DFT results

r2SCAN ΔSCF on r2SCAN+rVV10 geometries predicts that a Cl atom (in Cl3Si; bonded to Si, and to Pd of the surface) of reacted SiHCl3 (split into Cl3Si (on Pd) and H (on Pd)) on uncovered (111) face of palladium (adsorbed at an areal density of 0.95/nm²) (remark: not checked against measurements; other products may be lower) has a Cl 2p3/2 binding energy shift relative to Cl bonded to Si in gas-phase SiHCl$_3$ (work function of the adsorbate-free surface added) of -3.13 eV, a Cl 2p3/2 BE shift, initial-state part (adsorbate-free surface WF added, reference: Cl bonded to Si in gas-phase SiHCl$_3$) of 0.11 eV and a Cl 2p3/2 BE shift due to final-state effects, referenced to Cl bound to Si in SiHCl$_3$ vapor (WF of the adsorbate-free surface added to the BE) of -3.24 eV.

HSE06 ΔSCF on r2SCAN+rVV10 geometries gives a Cl atom (no bond to the surface; accepting 3 H bonds from O) of reacted HCl (split into Cl (with no bond to the surface) and H (on O)) on hydroxylated (0001) surface of α-Al$_2$O$_3$ with OH coverages of 5.1 nm⁻² (terminal) and 5.1 nm⁻² (bridging) (adsorbed at an areal density of 0.73/nm²) (remark: not checked against measurements; other products may be lower) a Cl 2p3/2 XPS chemical shift referenced to the Cl atom bonded to H in the free HCl molecule of -3.05 eV.

HSE06 ΔSCF on r2SCAN+rVV10 geometries gives a Cl atom (bonded to Mo) of intact adsorbed MoO2Cl2 on aminated monoclinic HfO2(001), with 3.8 bridging NH2 and 3.8 bridging OH per nm² (coverage 0.95 per nm²) (remark: not checked against measurements; the surface is metastable, as it has a lower form) a Cl 2p3/2 XPS chemical shift referenced to the Cl atom bonded to Mo in the free MoO$_2$Cl$_2$ molecule of -3.13 eV.

HSE06 ΔSCF on r2SCAN+rVV10 geometries predicts that a Cl atom (bonded to Mo, and to Ga of the surface; one of 2 alike) of intact adsorbed MoO2Cl2 on clean β-Ga$_2$O$_3$(010) surface (adsorbed at an areal density of 0.73/nm²) (remark: not checked against measurements; the surface is metastable, as it has a lower form; at best metastable, as a reacted form is lower) has a Cl 2p3/2 XPS chemical shift referenced to the Cl atom bonded to Mo in the free MoO$_2$Cl$_2$ molecule of -1.91 eV.

r2SCAN ΔSCF on r2SCAN+rVV10 geometries predicts that a Cl atom (in Cl3Ti; bonded to Ti, and to Ti of the surface; one of 3 alike) of the adsorbed product of the step TiCl4 → TiCl3* + Cl* on bare TiN(100) (coverage 0.86 per nm²) (remark: not checked against measurements; not fully relaxed in its magnetic state; the product may have lower forms) has a Cl 2p3/2 binding energy shift relative to Cl bonded to Ti in gas-phase TiCl$_4$ (work function of the adsorbate-free surface added) of -4.09 eV, a Cl 2p3/2 BE shift, initial-state part (adsorbate-free surface WF added, reference: Cl bonded to Ti in gas-phase TiCl$_4$) of -1.70 eV and a Cl 2p3/2 BE shift due to final-state effects, referenced to Cl bound to Ti in TiCl$_4$ vapor (WF of the adsorbate-free surface added to the BE) of -2.39 eV.

HSE06 ΔSCF on r2SCAN+rVV10 geometries predicts that a Cl atom (in Cl4Ta; bonded to Ta; one of 3 alike) of reacted TaCl5 (split into Cl4Ta (on Si) and Cl (on Si)) on clean Si(100)-p(2×2) with buckled dimers (adsorbed at an areal density of 0.85/nm²) (remark: not checked against measurements; other products may be lower; less sure, as electrons probably drifted into a level that the hole pulls down) has a Cl 2p3/2 CLS relative to gas-phase TaCl$_5$ (Cl bonded to Ta, averaged over 5 atoms) of -1.79 eV.

r2SCAN ΔSCF on r2SCAN+rVV10 geometries predicts that a Cl atom (bonded to Mo) of intact adsorbed MoOCl4 on bare cubic TaN(100), distorted (coverage 0.65 per nm²) (remark: not checked against measurements; the thin slab distorts; the surface is metastable, as it has a lower form; partly dissociated, with a bond stretched by over 18%; the slab is probably too thin, so it may be 0.4 eV off; at best metastable, as a reacted form is lower) has a Cl 2p3/2 binding energy shift relative to Cl bonded to Mo in gas-phase MoOCl$_4$ (work function of the adsorbate-free surface added) of -5.42 eV, a Cl 2p3/2 BE shift, initial-state part (adsorbate-free surface WF added, reference: Cl bonded to Mo in gas-phase MoOCl$_4$) of -3.84 eV and a Cl 2p3/2 BE shift due to final-state effects, referenced to Cl bound to Mo in MoOCl$_4$ vapor (WF of the adsorbate-free surface added to the BE) of -1.58 eV.

PBEsol ΔSCF on r2SCAN+rVV10 geometries predicts that a Cl atom (in a molecule with no bond to the surface; bonded to Cl; accepting an H bond from N) of intact adsorbed Cl2 on β-Si$_3$N$_4$(0001) (6.0 NH$_2$/nm², 6.0 NH/nm²) (adsorbed at an areal density of 0.67/nm²) (remark: not checked against measurements; less sure, as electrons probably drifted into a level that the hole pulls down; a charge-transfer final state, so the main line may lie higher) has a Cl 2p3/2 core-level shift with respect to Cl bound to another Cl in gaseous Cl$_2$ of -4.41 eV.